formula, case, method, remark, activation barrier (from the adsorbed state) [eV], transition-state energy (relative to the separated reactants) [eV]
"H-terminated Si(100)-(2×1), one H per surface dimer atom", "reaction hexyne → C6H10* (in which the surface's Si-Si bond parts; hexyne = 3-hexyne), surface cell area 1.18 nm²", HSE06-D3(BJ)//r²SCAN+rVV10, r2SCAN+rVV10 missed its lab check on barriers, 1.83, 1.36